{"compound": "Ba₄Pb₂HfO₈ (barium lead hafnium oxide)", "space_group": "I4/mmm, tetragonal", "method": "WC", "remark": "doubtful: it includes the strain energy of another functional's geometry", "energy of mixing from Ba6HfO8 and Pb6HfO8 in the Fm-3m structure [meV/atom]": -25.18}